[r2SCANh] orthorhombic lithium gallium disulfide: net moment = 0.00 μB per atom
[r²SCAN] CdCu2SiTeSe3 (space group Cm, #8): energy of formation = -0.40 eV per atom